A silicon vacancy next to substitutional germanium on the silicon site in 4H-silicon carbide (at two h-type Si lattice sites, spin moment 3 μB in the -1 charge state and 2 μB in the -2 charge state, the -2 state being metastable rather than the lowest-energy form) was studied in HISS (remark: the spin is unsure; the pair isn't bound at some charges; such values missed their lab check), where its 0 K emission peak width (FWHM) for capture of a VBM hole by the -2 charge state equals 0.41 eV.